| Crystal | Space group | Case | experimental value | Functional | Remark | Valence band maximum below the vacuum level [eV] |
|---|---|---|---|---|---|---|
| tetragonal sodium tetrathioantimonate(100) surface | - | 10.6 Å thin film | - | r2SCAN+D3(BJ)-ATM | - | 6.47 |
| BaNiO2 | Cmcm | (100) surface, 5.6 Å film | - | DFT (PBEsol) | - | 2.50 |
| Hg3SSe2 | Cmc21 | (100) surface, 12.8 Å film | - | DFT (r2SCAN) | - | 5.66 |
| barium metastannate(11-20) surface | R-3 | 8.5 Å thin film | BaSnO3 (Pm-3m): ionisation energy 7.01 eV | AM05 | - | 4.94 |
| dibarium silicate(010) surface | P21/m | 14.2 Å thin film | - | hybrid DFT (HSE06) | - | 6.25 |
| Cd5S2Se3(100) surface | Imm2 | 6.3 Å thin film | - | BEEF-vdW | - | 5.98 |
| BaSnNb2O8 | C2/m | (110) surface, 10.0 Å film | - | hybrid DFT (HSE06) | - | 7.62 |
| KIrS2(11-20) surface | R-3m | 9.3 Å thin film | - | optB86b-vdW | - | 3.64 |
| Sb4S3Se3 | Pmc21 | isolated sheet, layer count 2 | - | r2SCAN+D3(BJ) | doubtful | 5.45 |
| MgBeSn2As4 | I-4 | (100) surface, 5.8 Å film | - | hybrid DFT (HSE06) | - | 5.03 |
| In2HfSe3 | P21/m | isolated sheet, layer count 2 | - | N12 | - | 3.67 |
| Ca3N2 | P-3m1 | (10-11) surface, 17.8 Å film | - | DFT (r2SCAN) | - | 2.47 |